{"compound": "Bi4Te3S3", "system": "sheet", "method": "PBE", "mixing energy relative to isostructural Bi2Te3 and Bi2S3 sheets [meV atom⁻¹]": 40.90}